* GaLa2N3 (C2/c): hybrid DFT (HSE06) assured density-of-states mass of the holes in HSE06 1.33 mₑ
* SnCdI4 (R-3m): hybrid DFT (HSE06) assured density-of-states mass of the holes in HSE06 2.56 mₑ, mean hole mass within the layers in HSE06 1.874 mₑ
* SnPtHf (F-43m): hybrid DFT (HSE06) assured density-of-states mass of the holes in HSE06 1.33 mₑ